B3LYP-D4/C-PCM predicts that the 2nd TS of Ga-As scission in GaAs wet etching (etchant HF, water solvent, cluster model Ga(OH)2(H2O)-AsH2) (1 further explicit water, etchant at 1 mol/L, a path on which the metal first binds the new group; at this point: 3 H transfers) has a Ga–As distance to the leaving group of 2.442 Å and a magnitude of the imaginary vibrational frequency of 1077 cm-1.